Simulation summary

## ScZrTi$_{2}$As$_{2}$ [I4mm]
r²SCAN results
electrons per atom (filled shells, As 4s): 1.5
band centre from the Fermi level (filled shells, As 4s): -11.92 eV
electrons per atom (filled shells, As 4p): 3.9
band centre from the Fermi level (filled shells, As 4p): -4.04 eV

## YCo2As2 [I4/mmm]
r²SCAN results
mean Bader basin volume (Y): 15.1 Å³
mean Bader basin volume (Co): 12.6 Å³
mean Bader basin volume (As): 19.1 Å³

## YFe$_{2}$Co$_{9}$ [P4/mbm]
r²SCAN results
field gradient Vzz (Y): -2.79 ×10²¹ V/m²
field gradient's asymmetry (Y): 0.00
field gradient Vzz (Fe): 2.90 ×10²¹ V/m²
field gradient's asymmetry (Fe): 0.47

## Sr$_{2}$SnSb$_{2}$ [P4/mbm]
r²SCAN+rVV10 results
colour CIELAB (L*): 71
colour CIELAB (a*): -3
colour CIELAB (b*): 4
colour CIELAB (C*): 5

## ZnInP [R$\bar{3}$m]
r²SCAN results
states at the Fermi level per eV per atom of its element (Zn 3d): 0.005
states at the Fermi level per eV per atom of its element (In 5s): 0.13
states at the Fermi level per eV per atom of its element (In 5p): 0.21
states at the Fermi level per eV per atom of its element (P 3p): 0.11

## WPd12In3 [P4/mmm]
r²SCAN results
volume: 15.7 Å³ per atom

## Y2Si [P-62m]
r²SCAN results
interband ε2 (0.5 eV): 17
interband ε2 (0.75 eV): 13
interband ε2 (1 eV): 11
interband ε2 (1.25 eV): 11
interband ε2 (1.5 eV): 15
interband ε2 (2 eV): 18

## CsGdHgSe$_{3}$ [Cmcm]
r²SCAN+rVV10 results
band centre from the valence band top (filled shells, Hg 5d): -6.66 eV
electrons per atom (filled shells, Se 4p): 4.8
band centre from the valence band top (filled shells, Se 4p): -1.68 eV